diffusion of the interstitial B along the Σ5 (210)[001] symmetric tilt grain boundary in CsCl-type NiAl by r2SCAN (remark: not checked against measurements) => ΔE_seg (reference: same defect in bulk NiAl, negative = segregation favored) -3.27 eV